* trigonal AgZnAlF6 (P-31c, No. 163), excess electron self-trapped as a small polaron: r²SCAN (remark: no self-trapped carrier was found) EST 0.00 eV